Computed values

Formula; Symmetry; System; Functional; Result; measured
wurtzite HgS; -; -; Stillinger-Weber (force field); bulk modulus 69 GPa; HgS (cinnabar): bulk modulus = 19.4 GPa (isothermal, powder XRD)
Sc5RhZn4; P4/mmm; -; r²SCAN; "density 5.409 g/cm³; mean distance to the nearest neighbour 2.853 Å; lattice constant a 3.292 Å; lattice constant c 16.70 Å; mean distance from the Zn site to its 8 nearest neighbours 2.877 Å"; -
LaScCu₂O₄; P-3m1; -; GGA-PBEsol; formation energy -2.26 eV per atom; -
Pt₂Si₃; P6₃/mmc; biaxial ε_∥ = +2%, (10-10) plane; SevenNet-l3i5 (machine-learned potential); "energy relative to the unstrained cell 2.796 meV/atom; mean in-plane stress, positive in tension 1.564 GPa"; -